First-principles data

compound; symmetry; functional; ΔE relative to the P4mm ordered structure (40% unlike pairs) [meV per atom]
YSc2In3N6; Imm2; r2SCAN meta-GGA; -0.048